| formula | space group | method | volume [Å^3/atom] |
|---|---|---|---|
| Nb<sub>2</sub>Zr<sub>3</sub>HfC<sub>3</sub>N<sub>3</sub> | Pm | PET-OMat-S (machine-learned potential) | 12.0 |
| PdSeS | P2<sub>1</sub>/c | GGA-PBEsol | 19.7 |